Relaxed structures from a DFT study of these cases:
- interstitial F in Al3Zr (I4/mmm)
- interstitial F next to a vacancy of Zr in Al3Zr (I4/mmm)
- off-center F on Al's site in Al3Zr (I4/mmm)

They can include metastable forms and reference structures, such as a clean host or a free molecule. Learned potentials proposed many of the starting structures, and made any amorphous part.

A periodic cell (Al149FZr50), relaxed in r2SCAN:
200
Lattice="10.0055 -10.0055 -8.6106 10.0055 10.0055 8.6106 -10.0055 -10.0055 8.6106" pbc="T T T"
Zr 10.005 -10.003 -6.567
Al 8.007 -8.006 -6.446
Al 12.003 -8.003 -6.448
Al 6.004 -12.007 -4.302
Al 8.009 -10.01 -4.299
Al 6.013 -8.014 -4.303
Al 10.007 -8.006 -4.301
Al 8.005 -6.005 -4.306
Al 12.003 -6.003 -4.307
Al 6.005 -10.009 -2.151
Al 6.009 -6.01 -2.159
Al 10.004 -6.004 -2.161
Al 14.002 -6.007 -2.165
Zr 4.005 -16.004 -2.043
Zr 4.003 -12.007 -2.043
Zr 4.005 -8.009 -2.043
Zr 8.009 -8.011 -2.039
Zr 4.012 -4.015 -2.044
Zr 8.003 -4.002 -2.048
Zr 12.003 -4.002 -2.046
Zr 15.983 -4.008 -2.041
Al 0.003 -18.006 0
Al 1.999 -16.006 -0.003
Al 3.999 -14.007 0.001
Al 1.999 -12.007 -0.001
Al 5.999 -12.007 0.005
Al 3.999 -10.006 0.001
Al 8.01 -10.01 0.02
Al 1.999 -8.007 -0.003
Al 6.004 -8.005 0.004
Al 10.006 -8.011 0.007
Al 0.003 -6.008 0
Al 4 -6.006 -0.002
Al 8.003 -6.003 0
Al 12.007 -5.999 -0.003
Al 1.985 -3.994 -0.017
Al 6.008 -4.011 0.001
Al 10.003 -3.998 0
Al 14.002 -4.001 0.002
Al 4.048 -2.001 0.012
Al 8 -2.001 -0.002
Al 12.002 -2.001 -0.001
Al 16.002 -2.001 0.003
Al 10.003 -0.004 0
Al 14.002 -0.001 0.002
Zr 0 -16.012 2.042
Zr 3.996 -16.012 2.042
Zr 0 -12.007 2.044
Zr 3.997 -12.007 2.045
Zr 0 -8.001 2.042
Zr 3.996 -8.001 2.042
Zr 8.008 -7.998 2.041
Zr 12.013 -7.984 2.029
Zr -0.001 -4.005 2.044
Zr 3.996 -4.002 2.039
Zr 8.004 -4.001 2.045
Zr 12.006 -4.001 2.045
Zr 3.996 -0.001 2.039
Zr 8.004 -0.001 2.045
Zr 12.006 -0.001 2.045
Zr 16.01 -0.001 2.047
Zr 7.984 -12.007 2.055
Al 1.995 -2.001 2.149
Al -1.998 -14.008 2.16
Al 1.998 -14.008 2.16
Al -1.998 -10.005 2.16
Al 1.998 -10.005 2.16
Al 6.001 -10.001 2.167
Al -1.998 -6.002 2.165
Al 1.998 -6.004 2.163
Al 6.002 -6.004 2.163
Al 10.005 -6 2.165
Al -2.001 -2.001 2.16
Al 6.004 -2.001 2.167
Al 10.005 -2.001 2.158
Al 14.006 -2.001 2.169
Al 6.002 2.002 2.163
Al 10.005 1.997 2.165
Al 14.013 1.994 2.159
Al -4.006 -14.008 4.298
Al -0.002 -14.009 4.303
Al 3.995 -14.007 4.302
Al -2.003 -12.007 4.302
Al 1.997 -12.007 4.302
Al 6.01 -12.007 4.302
Al -4.006 -10.005 4.298
Al -0.002 -10.004 4.303
Al 3.995 -10.006 4.302
Al 7.985 -10.014 4.311
Al -2 -8.003 4.305
Al 1.998 -8.004 4.304
Al 6.008 -8.011 4.302
Al 10 -8.019 4.304
Al -3.993 -5.993 4.307
Al 0.001 -6.002 4.309
Al 4.002 -6.002 4.303
Al 8.004 -6.004 4.303
Al 12.005 -6.001 4.304
Al -1.997 -3.998 4.311
Al 2.001 -4.001 4.308
Al 6.002 -4.001 4.304
Al 10.005 -4.002 4.305
Al 14.008 -4.002 4.308
Al 0.002 -2.001 4.309
Al 3.999 -2.001 4.304
Al 8.005 -2.001 4.305
Al 12.005 -2.001 4.307
Al 2.001 -0.001 4.308
Al 6.002 -0.001 4.304
Al 10.005 0 4.305
Al 14.008 0 4.308
Al 4.002 2 4.303
Al 8.004 2.002 4.303
Al 12.005 1.999 4.304
Al 6.008 4.008 4.302
Al 10 4.016 4.304
Al 14.033 3.972 4.294
Al -4.003 -12.007 6.435
Al 3.99 -12.007 6.446
Al -0.002 -8.003 6.449
Al 3.996 -8.001 6.445
Al 7.994 -8.005 6.447
Al 8.006 -4.002 6.443
Al 12.006 -4.002 6.449
Al 8.006 0 6.443
Al 12.006 0 6.449
Al 7.994 4.002 6.447
Al 12.005 4.002 6.442
Al -0.004 -12.007 6.45
Al 7.934 -12.007 6.494
Zr 9.984 -9.991 6.542
Al -3.997 -7.998 6.451
Al -4 -3.998 6.46
Al 0.002 -3.999 6.461
Al 4.002 -4 6.453
Al 0.002 -0.004 6.461
Al 4.002 -0.002 6.453
Zr 9.984 5.989 6.542
Zr -5.993 -9.993 6.566
Zr -2.003 -10.005 6.563
Zr 1.997 -10.005 6.564
Zr 5.977 -9.999 6.57
Zr -1.997 -5.997 6.572
Zr 1.998 -6 6.569
Zr 6.003 -6.001 6.564
Zr 10.003 -6.01 6.565
Zr -1.995 -2.001 6.582
Zr 1.999 -2.001 6.578
Zr 6.004 -2.001 6.564
Zr 10.006 -2.001 6.564
Zr 1.998 1.998 6.569
Zr 6.003 1.999 6.564
Zr 10.003 2.008 6.565
Al -8.02 -10.014 8.594
Al -3.997 -9.996 8.611
Al 8.002 -9.992 8.605
Al -6.005 -8.001 8.609
Al -2.002 -8.005 8.611
Al 2.001 -8.008 8.608
Al 5.999 -8.005 8.608
Al -4.002 -6.003 8.614
Al 0 -5.997 8.618
Al 4.007 -6.006 8.606
Al 8.005 -6.003 8.608
Al -1.995 -3.998 8.63
Al 1.998 -4.002 8.624
Al 6.012 -4.002 8.607
Al 10.006 -4.001 8.608
Al 4.011 -2.001 8.608
Al 8.007 -2.001 8.608
Al 1.998 -0.001 8.624
Al 6.012 0 8.607
Al 10.006 -0.001 8.608
Al 4.007 2.004 8.606
Al 8.005 2.001 8.608
Al 5.999 4.003 8.608
Al 8.002 5.99 8.605
Al 9.983 8.004 8.618
Al 0.005 -2.001 8.651
Zr 2.008 -6.024 10.64
Zr 6.015 -6.011 10.649
Zr 6.015 2.009 10.649
Zr -1.997 -6.01 10.651
Al 4.018 -4.017 10.741
Zr 2.038 -2.001 10.659
Zr 6.009 -2.001 10.654
Al 4.018 0.015 10.741
Zr 6.005 6.004 10.658
Al -4.005 -4.007 10.778
Al 4.007 4.009 10.77
Al 0.009 -3.976 10.906
Al 0.009 -0.026 10.906
Al 2.104 -4.108 12.857
Al -2.02 -3.994 12.921
Al 3.962 -2.001 12.914
Al 2.104 0.106 12.857
Al 4.028 2.031 12.905
F 0.658 -2.001 14.055
Al 2 2.002 15.052
Al 2.094 -2.001 15.173

A periodic cell (Al149FZr50), relaxed in r2SCAN:
200
Lattice="10.0055 -10.0055 -8.6106 10.0055 10.0055 8.6106 -10.0055 -10.0055 8.6106" pbc="T T T"
Al 8.004 -8.008 -6.446
Al 6 -12.008 -4.296
Al 8.004 -10.003 -4.293
Al 6.007 -8.006 -4.3
Al 10.002 -8.006 -4.3
Al 8.004 -6.002 -4.302
Al 11.999 -6.01 -4.303
Al 6.004 -10.008 -2.157
Al 6.004 -6.003 -2.16
Al 10.005 -6.003 -2.16
Zr 4.002 -12.006 -2.042
Zr 4.004 -8.006 -2.042
Zr 8.004 -8.005 -2.039
Zr 4 -3.999 -2.044
Zr 8.004 -4.001 -2.045
Zr 12.009 -3.999 -2.044
Zr 15.98 -4.022 -2.044
Al 0.015 -18.013 0
Al 1.999 -16.007 0
Al 3.999 -14.013 -0.003
Al 1.996 -12.007 -0.005
Al 6.002 -12.007 0.004
Al 4 -10.003 0
Al 8.004 -10.01 0.008
Al 2.001 -8.005 0
Al 6.001 -8.007 0.002
Al 10.007 -8.007 0.002
Al 4.004 -6.003 0.001
Al 8.004 -6.001 0
Al 12.005 -6.003 0.001
Al 1.996 -4.005 -0.002
Al 6.002 -4 -0.001
Al 10.007 -4 -0.001
Al 14.013 -4.005 -0.002
Al 4.004 -2.001 -0.002
Al 8.004 -2 -0.003
Al 12.005 -2.001 -0.002
Al 16.043 -2 -0.011
Al 1.992 -0.004 0.003
Al 6 -0.002 -0.004
Al 10.008 -0.002 -0.004
Al 14.016 -0.004 0.003
Al 18.01 0.034 0.056
Zr -0.001 -16.009 2.046
Zr -0.002 -12.006 2.043
Zr 3.981 -12.013 2.027
Zr 0 -8.001 2.043
Zr 4.006 -8.006 2.048
Zr 8.004 -7.992 2.027
Zr 12.003 -8.006 2.048
Zr -0.003 -4 2.047
Zr 4 -4.001 2.043
Zr 8.004 -3.999 2.043
Zr 12.008 -4.001 2.043
Zr 4 -0.001 2.044
Zr 8.004 -0.002 2.042
Zr 12.008 -0.001 2.044
Zr 0.001 -0.001 2.064
Zr 16.007 -0.001 2.064
Al -2.001 -14.006 2.164
Al 1.994 -14.014 2.162
Al -2.001 -10.003 2.158
Al 1.997 -10.003 2.163
Al 5.996 -10.012 2.183
Al -2.001 -5.998 2.151
Al 2.002 -6.003 2.161
Al 6.003 -6.001 2.17
Al 10.006 -6.001 2.17
Al -2.001 -1.999 2.201
Al 1.996 -2.003 2.152
Al 6.002 -2.001 2.158
Al 10.006 -2.001 2.158
Al 14.013 -2.003 2.152
Al 1.999 1.998 2.163
Al 6.002 1.999 2.167
Al 10.006 1.999 2.167
Al 14.01 1.998 2.163
Al 5.902 -12.074 4.249
Al 8.004 -9.991 4.222
Al -4.002 -14.006 4.306
Al 0 -14.006 4.306
Al 3.974 -14.033 4.301
Al -2.001 -12.005 4.305
Al 2.003 -12.006 4.305
Al -4.004 -10.005 4.304
Al 0.002 -10.005 4.304
Al 4.011 -10.004 4.303
Al -2.001 -8.003 4.302
Al 2.004 -8.006 4.304
Al 6.031 -8.02 4.324
Al 9.978 -8.02 4.324
Al -4.003 -6.002 4.305
Al 0.001 -6.002 4.305
Al 4.007 -6.005 4.305
Al 8.004 -5.994 4.306
Al 12.001 -6.005 4.305
Al -2.001 -4.006 4.312
Al 2.001 -4.003 4.305
Al 6.003 -3.998 4.305
Al 10.006 -3.998 4.305
Al 14.008 -4.003 4.305
Al 0.004 -2.003 4.314
Al 4.001 -2 4.304
Al 8.004 -1.999 4.303
Al 12.008 -2 4.304
Al 1.999 0 4.308
Al 6.003 0.001 4.305
Al 10.006 0.001 4.305
Al 14.01 0 4.308
Al 4.003 2 4.307
Al 8.004 2.003 4.305
Al 12.006 2 4.307
Al 6.002 4.001 4.306
Al 10.006 4.001 4.306
Al 14.016 3.996 4.307
F 8.004 -10.958 5.801
Al -4.004 -12.005 6.447
Al 0.002 -12.005 6.447
Al -4.005 -8.007 6.443
Al 0.002 -8.007 6.443
Al 4.007 -7.999 6.448
Al 12.002 -7.999 6.448
Al 4 -3.998 6.445
Al 8.004 -3.996 6.446
Al 12.009 -3.998 6.445
Al 4.002 0.001 6.447
Al 8.004 0.003 6.446
Al 12.006 0.001 6.447
Al 8.004 4.041 6.449
Al 4.033 -12.013 6.457
Al 8.004 -7.975 6.477
Al -4.002 -4.003 6.455
Al 0 -4.003 6.455
Al -0.001 -0.002 6.454
Al 3.998 3.998 6.461
Al 12.01 3.998 6.461
Zr -6.021 -10.01 6.563
Zr -2.001 -10.005 6.563
Zr 2.019 -10.01 6.563
Zr 6.01 -10.007 6.58
Zr 9.999 -10.007 6.58
Zr -6.005 -6.005 6.567
Zr -2.001 -6.006 6.567
Zr 2.003 -6.005 6.567
Zr 5.999 -5.99 6.569
Zr 10.009 -5.99 6.569
Zr -2.001 -2.003 6.574
Zr 2.001 -2 6.568
Zr 6.004 -1.998 6.564
Zr 10.005 -1.998 6.564
Zr 1.999 1.999 6.569
Zr 6.009 2.007 6.565
Zr 10 2.007 6.565
Zr 10.034 5.984 6.567
Al -6.008 -8.008 8.609
Al -2.001 -8.008 8.609
Al 2.006 -8.008 8.609
Al 5.988 -8.007 8.611
Al -4.003 -6.01 8.611
Al 0.001 -6.01 8.611
Al 4.004 -6.001 8.611
Al 8.004 -6.005 8.611
Al -2.001 -4.002 8.616
Al 2.004 -4.007 8.607
Al 6.006 -3.999 8.611
Al 10.002 -3.999 8.611
Al 0.001 -2.002 8.615
Al 4.008 -2.001 8.606
Al 8.004 -1.998 8.61
Al 2.003 0.002 8.61
Al 6.005 0.004 8.608
Al 10.004 0.004 8.608
Al 4.003 2 8.611
Al 8.004 2.001 8.608
Al 6 4.009 8.606
Al 10.009 4.009 8.606
Al 8.004 6.038 8.578
Al 9.971 8.005 8.6
Zr -6.01 -6.013 10.65
Zr 2.008 -6.013 10.65
Zr 2.022 -2.008 10.638
Zr -2.001 -6.007 10.656
Zr 6.005 -6.003 10.657
Zr -2.001 -2.005 10.685
Zr 6.005 -2 10.654
Zr 6.004 2.005 10.654
Zr 6.007 6.005 10.658
Al -4.012 -4.012 10.766
Al 0.01 -4.012 10.766
Al 4.009 -4.008 10.773
Al 0.007 -0.007 10.794
Al 4.006 0.003 10.774
Al 4.002 4.003 10.771
Al -2.001 -3.993 12.945
Al 2.029 -4.028 12.912
Al 0.101 -2.069 12.859
Al 4.001 -2.001 12.915
Al 1.992 0.002 12.914
Al 4 1.999 12.915
Al 1.971 -2.008 15.067

A periodic cell (Al149FZr50), relaxed in r2SCAN:
200
Lattice="10.0055 -10.0055 -8.6106 10.0055 10.0055 8.6106 -10.0055 -10.0055 8.6106" pbc="T T T"
Al 8.004 -8 -6.405
Al 6.003 -12.012 -4.302
Al 8.004 -10.018 -4.302
Al 6 -8.01 -4.308
Al 10.008 -8.01 -4.308
Al 8.004 -6.002 -4.308
Al 12.006 -6.005 -4.308
Al 6.005 -10.01 -2.16
Al 6.005 -6.005 -2.165
Al 10.003 -6.005 -2.165
Zr 8.004 -4.002 -2.051
Zr 4.004 -12.006 -2.039
Zr 4.007 -8.01 -2.047
Zr 8.004 -8.008 -2.045
Zr 4.007 -4.002 -2.048
Zr 12.002 -4.002 -2.048
Zr 15.977 -4.018 -2.033
Al 2.003 -16.008 -0.002
Al 4.003 -14.007 0.006
Al 2.001 -12.006 0.001
Al 6.004 -12.007 0.007
Al 0 -10.004 -0.002
Al 4 -10.005 0.002
Al 8.004 -10.006 0.001
Al 2.001 -8.004 -0.001
Al 6.003 -8.006 -0.002
Al 10.006 -8.006 -0.002
Al 4.012 -6.007 -0.002
Al 8.004 -6.001 -0.005
Al 11.996 -6.007 -0.002
Al 2.017 -4.039 0.006
Al 6.005 -4 -0.003
Al 10.004 -4 -0.003
Al 13.992 -4.039 0.006
Al 0.114 -2.046 0.039
Al 3.996 -2.004 0.001
Al 8.004 -2.001 -0.003
Al 12.012 -2.004 0.001
Al 15.895 -2.046 0.039
Al 6.002 -0.001 -0.001
Al 10.006 -0.001 -0.001
Al 18.01 0.07 0.08
Zr 0 -16.015 2.037
Zr -0.001 -12.007 2.043
Zr 4.001 -12.005 2.049
Zr 0 -8.005 2.045
Zr 4.001 -8.002 2.041
Zr 8.004 -7.996 2.036
Zr 4.011 -4.006 2.048
Zr 8.004 -4.001 2.042
Zr 11.998 -4.006 2.048
Zr 0.003 -0.012 2.038
Zr 4.005 0.001 2.046
Zr 8.004 0.001 2.045
Zr 12.003 0.001 2.046
Zr 16.006 -0.012 2.038
Zr 8.004 -12.003 2.057
Al -2.001 -6.006 2.15
Zr 0.002 -4.014 2.059
Al 2.002 1.998 2.149
Al 14.006 1.998 2.149
Al -2.001 -14.011 2.155
Al 2 -14.009 2.167
Al -2.001 -10.006 2.16
Al 2 -10.004 2.166
Al 6.002 -10.001 2.166
Al 10.007 -10.001 2.166
Al 2.004 -6.007 2.158
Al 6.003 -6.002 2.163
Al 10.005 -6.002 2.163
Al -2.001 -2.01 2.165
Al 2.012 -2.012 2.174
Al 6.005 -2 2.159
Al 10.004 -2 2.159
Al 13.997 -2.012 2.174
Al 6.004 2.002 2.169
Al 10.005 2.002 2.169
Al -4.001 -14.008 4.301
Al -0.001 -14.008 4.301
Al 3.995 -14.01 4.31
Al -2.001 -12.007 4.304
Al 1.999 -12.007 4.305
Al 6.003 -12.003 4.322
Al -4.002 -10.006 4.305
Al 0 -10.006 4.305
Al 3.998 -9.998 4.31
Al 8.004 -9.954 4.254
Al -2.001 -8.003 4.304
Al 1.999 -8.004 4.305
Al 5.989 -7.998 4.307
Al 10.02 -7.998 4.307
Al -4.004 -6.005 4.307
Al 0.002 -6.005 4.307
Al 4 -6 4.306
Al 8.004 -5.996 4.304
Al 12.009 -6 4.306
Al -2.001 -4.01 4.313
Al 2.002 -4.003 4.308
Al 6.005 -3.999 4.304
Al 10.004 -3.999 4.304
Al 14.007 -4.003 4.308
Al 0 -2.006 4.308
Al 4.006 -2.001 4.307
Al 8.004 -1.998 4.305
Al 12.003 -2.001 4.307
Al 2.004 -0.005 4.305
Al 6.005 0.003 4.307
Al 10.004 0.003 4.307
Al 14.004 -0.005 4.305
Al 4.004 2.002 4.306
Al 8.004 2.006 4.309
Al 12.005 2.002 4.306
Al 6.004 4.004 4.314
Al 10.005 4.004 4.314
Al 14.008 4.001 4.302
Al -4.001 -12.006 6.444
Al -0.001 -12.006 6.444
Al 4.015 -12.019 6.446
Al 3.997 -7.994 6.449
Al 8.004 -7.979 6.432
Al 12.012 -7.994 6.449
Al 3.998 -3.997 6.45
Al 8.004 -3.996 6.446
Al 12.011 -3.997 6.45
Al 4.003 0 6.449
Al 8.004 0.002 6.447
Al 12.006 0 6.449
Al -4.002 -8.004 6.451
Al 0 -8.004 6.451
Al -4 -4.002 6.455
Al -0.002 -4.002 6.455
Al -0.002 -0.005 6.45
Al 3.997 3.997 6.458
Al 8.004 4.04 6.466
Al 12.012 3.997 6.458
Zr -6.012 -10.01 6.563
Zr -2.001 -10.006 6.565
Zr 2.01 -10.01 6.563
Zr 5.983 -10.021 6.555
Zr -6 -5.999 6.57
Zr -2.001 -6.003 6.572
Zr 1.998 -5.999 6.57
Zr 5.998 -5.991 6.562
Zr 10.011 -5.991 6.562
Zr -2.001 -2.002 6.572
Zr 2 -2 6.571
Zr 6.003 -1.998 6.565
Zr 10.006 -1.998 6.565
Zr 1.996 1.996 6.564
Zr 6.008 2.006 6.567
Zr 10.001 2.006 6.567
Zr 10.037 5.988 6.577
F 8.004 -10.973 7.156
Al -7.999 -9.988 8.605
Al 3.996 -9.988 8.605
Al -5.999 -8.004 8.61
Al -2.001 -8.005 8.612
Al 1.997 -8.004 8.61
Al 6.009 -8.017 8.583
Al 10 -8.017 8.583
Al -4.001 -6.002 8.617
Al -0.001 -6.002 8.617
Al 4 -6.003 8.609
Al 8.004 -6.004 8.6
Al -2.001 -4.001 8.62
Al 2 -4.001 8.616
Al 6.004 -4.001 8.609
Al 10.005 -4.001 8.609
Al -0.001 -2.002 8.617
Al 4.003 -2 8.611
Al 8.004 -1.999 8.608
Al 2.004 0 8.613
Al 6.003 0.002 8.609
Al 4.003 2.002 8.609
Al 8.004 1.997 8.611
Al 6.007 4.007 8.611
Al 10.002 4.007 8.611
Al 8.004 6.058 8.585
Zr 6.004 -6.009 10.647
Zr -6.005 -6.005 10.655
Zr -2.001 -6.003 10.66
Zr 2.003 -6.005 10.655
Zr 2.003 -1.999 10.659
Zr 6.005 -2.001 10.653
Zr 2.003 2.004 10.652
Zr 6.003 2 10.656
Zr 6.001 5.991 10.67
Al -4.001 -4 10.801
Al -0.002 -4 10.801
Al 4.003 -4.003 10.777
Al 4.003 0.001 10.776
Al 3.999 3.998 10.769
Al 2.008 -4.004 12.921
Al 0 -1.997 12.932
Al 4.005 -2.001 12.915
Al 2.006 0.008 12.921
Al 4.005 2.001 12.915
Al -2.001 -3.995 12.96
Al 1.989 -2.013 15.057
Zr 0.021 -0.015 15.166
